Computed values

With PBEsol on HSE06 geometries, we obtain for Ni_Zn in zinc oxide ZnO (charge +1, spin 3/2, about C3v symmetry, nucleus: Zn with 4 O at 1.95 to 2.04 Å, 3.22 Å from the atom with the most spin, mean of 3 alike) (remark: the isotropic part lacks core polarization) an a_iso(⁶⁷Zn) of -0.80 MHz and a Zn-67 anisotropic HFCC A_dip (A∥ = A_iso + 2A_dip) of 0.33 MHz.